Task: estimate the DD-PBE0 on HSE06 geometries result for the vacancy–H complex (V_Si–Hᵢ) in quartz (O₂Si) [P3₂21] (charge -2, spin 1/2, about C1 symmetry, nucleus: O with 1 Si at 1.64 Å, with the most spin).
Answer: isotropic hyperfine parameter a for ¹⁷O -58.2 MHz, ¹⁷O axial hyperfine parameter b with A∥ = a + 2b -139 MHz, ¹⁷O quadrupolar coupling constant C_Q -14.1 MHz and Voronoi spin population of the atom 0.915 electrons

Q: What does PBEsol on HSE06 geometries give for an O interstitial (Oᵢ) in ferroelectric orthorhombic HfO₂ (charge +1, spin 1/2, about C1 symmetry, nucleus: O with 3 Hf at 2.06 to 2.16 Å, 3.38 Å from the atom with the most spin) (remark: this charge is never the stable one; the electron may be partly the host's own)?
A: The isotropic hyperfine parameter a for ¹⁷O is -3.95 MHz, the ¹⁷O axial hyperfine parameter b with A∥ = a + 2b is -5.56 MHz, the ¹⁷O quadrupolar coupling constant C_Q is 1.68 MHz and the Voronoi spin population of the atom is 0.034 electrons.

Q: What does DFT-HSE06 give for Al-site As (AsAl) in corundum (Al₂O₃) (charge +1, spin 1/2, about C3 symmetry, nucleus: O with 3 Al at 1.87 to 1.99 Å and 1 As at 1.93 Å, 1.93 Å from the atom with the most spin, mean of 3 alike) (remark: this charge is never the stable one)?
A: The isotropic hyperfine parameter a for ¹⁷O is -105 MHz, the ¹⁷O axial hyperfine parameter b with A∥ = a + 2b is -24.4 MHz, the ¹⁷O quadrupolar coupling constant C_Q is -4.34 MHz, the η_Q is 0.71, the Voronoi spin population of the atom is 0.138 electrons and the N_s↑ − N_s↓ in the atom's PAW sphere is 0.012 electrons.